* Mg$_{2}$Te$_{3}$O$_{8}$ [C2/c]: r2SCAN rms displacement at 298 K (Mg, a) 0.091 Å, rms displacement at 298 K (Mg, b) 0.085 Å, rms displacement at 298 K (Mg, c) 0.085 Å, rms displacement at 298 K (Te, a) 0.084 Å, rms displacement at 298 K (Te, b) 0.084 Å, rms displacement at 298 K (Te, c) 0.081 Å
* KTbGeS4 [P21], electrons: r2SCAN+SOC Seebeck coefficient at 300 K (doping 1e+18 per cm³) -601 μV/K, Seebeck coefficient at 300 K (doping 1e+19 per cm³) -404 μV/K, Seebeck coefficient at 300 K (doping 1e+20 per cm³) -215 μV/K, Seebeck coefficient at 300 K (doping 1e+21 per cm³) -62 μV/K